Simulation summary

cubic In4Pt4Co4Zr3Hf (space group P-43m) (parallel (FM) spin order) was studied in HISS, where its computed band gap equals 0.0 eV.

trigonal ordered Si0.5Sn0.5 (space group P3m1) was studied in DFT-LDA, where its computed band gap equals 0.3 eV.

Within TASK, rhombohedral Hg2Mg2S3Se (space group R3m) is found to have a computed band gap of 1.3 eV.

Mg2As2O7 (space group P-1) was studied in DFT (PBEsol) (remark: doubtful), where its computed band gap equals 3.1 eV.

fcc Ir (biaxial ε∥ = -1.5%, (110) plane) was studied in DFT-LDA, where its computed band gap equals 0.0 eV. Measurements on unstrained Ir (fcc, Fm-3m) find a band gap of 0 eV (a metal, no gap).

trigonal Rh3Mn2Sb (space group P-3m1) was studied in DFT-LDA, where its computed band gap equals 0.0 eV.

Within N12-SX, triclinic C28H18N6 (space group P-1) is found to have a computed band gap of 0.6 eV.

rhombohedral BeCd7S7Se (space group R3m) was studied in HSE06 hybrid DFT, where its computed band gap equals 2.2 eV.

Within vdW-DF-cx, rhombohedral Ta4Zr3C7 (space group R3m) (biaxial ε∥ = -1.5%, (0001) plane) is found to have a computed band gap of 0.0 eV.

rhombohedral GaPt2PdSc4 (space group R-3m) (uniaxial strain ε = +0.75% along [0001]) was studied in HISS, where its computed band gap equals 0.0 eV.

tetragonal Mg3FeLu4 (space group P4/mmm) (keeping the Lu4FeZn3 lattice) was studied in HSE06 hybrid DFT, where its computed band gap equals 0.0 eV.

Within HSE06 hybrid DFT, orthorhombic C26H18N4Ni (space group Cmc2_1) (at 6 GPa) is found to have a computed band gap of 1.8 eV.